{"compound": "Zn2NBr", "space_group": "Pna21", "system": "(100) surface, 15.5 Å film", "method": "vdW-DF-cx", "electron affinity (EA) [eV]": 4.1}
{"compound": "AuK5I4(110) surface", "space_group": "I4/mmm, #139", "system": "film 13.9 angstroms in thickness", "method": "HSEsol", "electron affinity (EA) [eV]": 1.9}
{"compound": "Ga2Cs2As2O(110) surface", "space_group": "C2/m, #12", "system": "film 7.6 angstroms in thickness", "method": "r2SCAN meta-GGA", "electron affinity (EA) [eV]": 1.4}
{"compound": "SiSe", "space_group": "Cmc21, #36", "system": "two-dimensional crystal, 2 layers thick", "method": "MVS", "electron affinity (EA) [eV]": 4.2}